First-principles data

We ran r2SCAN meta-GGA on In2CuNaSe4 [Aem2] and found that its heat of formation is -0.7 eV/atom. We ran r2SCAN meta-GGA on Sn2Si4C5Ge [Pmm2] (pressurized to 10 GPa) and found that its length of lattice vector a is 3.251 Å, its cell parameter along the b axis is 10.11 Å, its c-axis lattice parameter is 4.648 Å, its ρ is 5.245 g/cm3, its average nearest-neighbor distance is 1.960 Å and its shortest Ge–X distance (X in the first shell) is 2.225 Å. When ordered Cs0.5Rb0.5O4Br0.5Cl0.5 [R3m] is calculated with evGW0+BSE, the binding energy Eb of the lowest-energy direct exciton is 3.781 eV, the lowest bright exciton energy is 6.754 eV, the absorption edge at α = 10 μm⁻¹ is 6.652 eV, the spectral reflectance at 589 nm is 3.566 % and the index of refraction n for 589 nm light is 1.466. We ran DFT-LDA on Bi3Ag4Zn4Sb [I4mm] and found that its density of electronic states g(E) within roughly 0.4 eV on either side of the Fermi level is 0.340 states/eV per atom. We ran HSE12s on Ge4SeTe3 [Pm] (-0.8% uniaxial strain along [100]) and found that its calculated energy band gap is 0.5 eV. We ran PET-OMat-S (machine-learned potential) on SnNiRhPrSb [P4/nmm] and found that its V/N is 21 A^3/atom. We ran HSE06 hybrid DFT on HfTlAg3S4 [P-43m] and found that its V/N is 28 A^3/atom. We ran r2SCAN meta-GGA on ordered Cd0.875Hg0.125Se0.125Te0.875 [R3m] and found that its heat of formation is -0.5 eV/atom. When CuNi5Sb2 [R-3m] is calculated with PET-OMat-S (machine-learned potential), the heat of formation is -0.1 eV/atom. When B3AlP4 [Amm2] is calculated with r2SCAN meta-GGA, the transverse sound velocity vt of the polycrystalline aggregate is 6.247 km s⁻¹ and the elastic Debye temperature θD is 853.5 K. When BiMn2Na3O6 [C2/m] (pressurized to 10 GPa) is calculated with DFT (PBEsol), the magnetization M is 0.0 Bohr magnetons per atom. When NiPt4RuSi4 [Amm2] (lattice fixed to that of RuPt4NiGe4) is calculated with HSE12s, the calculated energy band gap is 0.0 eV. When NiPt7Ge4 [C2/m] is calculated with HSE06 hybrid DFT, the V/N is 15 A^3/atom. We ran DFT-LDA on Mo3Ru2 [R-3m] and found that its density of electronic states g(E) within roughly 0.2 eV on either side of the Fermi level is 0.847 states/eV per atom. We ran PET-MAD-S 1.6 (machine-learned potential) on Li2RaPbSe4 [I-42m] and found that its V/N is 30 A^3/atom. When ordered Zr0.25Ti0.75Se3 [Cm] (uniaxial [100] strain of +1%) is calculated with HSE06+D3, the calculated energy band gap is 0.8 eV.